First-principles data

Calculations on Ti₂Rh₂SbAs (P-4m2) with DFT (PBEsol) (remark: doubtful) yield a mean electron mass of 0.62 m_e.